Computed values

tetragonal Ga7As6Sb [I-4m2], neutral Ga monovacancy (V_Ga) (site 4 of 4), 28-atom simulation cell, with respect to the elemental phases by AM05 (remark: doubtful: it includes the strain energy of another functional's geometry) → defect formation enthalpy ΔH_f 3.31 eV
tetragonal Ga2Te5 [I4/m] by hybrid DFT (HSE06) → V/N 32.3 Å³/atom